[r2SCAN+rVV10] amorphous SiO2 surface with 4.1 OH groups per nm², band of the bend of OH bonded to Si (mixed with the Si-O stretch of OH bonded to Si; one mode per cell) at the reacting site before the step O-H* + (O)2HfCl2* → (O)3HfCl* + HCl (earlier: HfCl4 binds at O-H and loses Cl as HCl, then the grafted group loses Cl as HCl to another O-H), 1.5 nm² cell (remark: not checked against measurements; one small patch, and a learned potential made the glass): IIR per cell (E ⊥ surface) = 22 km/mol
[DFT-r2SCAN] a-In2O3, In atom (neighbours O at 2.13, 2.13, 2.13, 2.15 and 2.21 Å; nearest metal In at 3.16 Å; 2.47 Å from the defect) at an O vacancy (charge +2; the missing O was bonded to 3 In; nearest metals In at 2.5 Å, In at 2.9 Å, In at 3.2 Å, In at 3.6 Å and In at 3.8 Å) (remark: such values missed their lab check, which had only other elements; a learned potential made the glass; includes a lasting rearrangement of the glass): C_Q (e²qQ/h) of ¹¹⁵In = 281 MHz, quadrupole asymmetry parameter η = 0.35